Relaxed structures from a DFT study of the gas-phase protolysis MoF5 + N2H4 → Mo(NH2NH)F4 + HF

They can include metastable forms and fragments. Learned potentials proposed many of the starting structures.

A free molecule (4 F, 3 H, 1 Mo and 2 N atoms, doublet), relaxed in ωB97X-D3(BJ):
10
pbc="F F F"
Mo 0.793 -0.085 -0.486
F 0.709 -1.798 0.341
F 0.797 1.553 -1.399
F 2.473 0.177 0.23
F 0.185 -0.903 -2.032
N -0.189 0.639 1.072
H -0.167 0.032 1.89
N -1.168 0.164 0.16
H -1.766 0.903 -0.194
H -1.666 -0.682 0.418

The reactants' complex (5 F, 4 H, 1 Mo and 2 N atoms, doublet), relaxed in ωB97X-D3(BJ):
12
pbc="F F F"
Mo -0.901 -0.071 0.841
F -1.39 1.644 0.455
F 0.585 0.618 1.781
F -1.798 -0.476 2.401
F -0.05 -1.687 0.647
F -2.321 -0.678 -0.23
N 0.28 0.251 -1.021
H -0.085 -0.339 -1.768
H 0.168 1.206 -1.355
N 1.704 0.004 -0.944
H 2.016 0.506 -0.114
H 1.793 -0.979 -0.694
